DFT results

| Compound | Symmetry | System | Method | Theoretical widest gap in the density of states around EF [eV] | Theoretical electronic gap between occupied and empty levels [eV] | net spin magnetisation per cell [μ_B] | Largest atomic spin magnetic moment [μ_B] |
|---|---|---|---|---|---|---|---|
| K2S2O5 | P21/m | neutral K vacancy (site 2 of 2), 36-atom cell | HSE06 hybrid DFT | 4.171 | 0.000 | 1 | 0.075 |